Computed values

r2SCAN+U predicts that Tl2Mn(SeO4)2·6H2O [P21/c] has an electron density of states mass of 1.2 m_e, an effective density of conduction states at 300 K of 3.4e+19 per cm³, a distance to the next conduction band of its spin of 0.00 eV, a distance to the conduction bottom of the other spin of 0.00 eV, a hole density of states mass of 12 m_e and an effective density of valence states at 300 K of 1e+21 per cm³.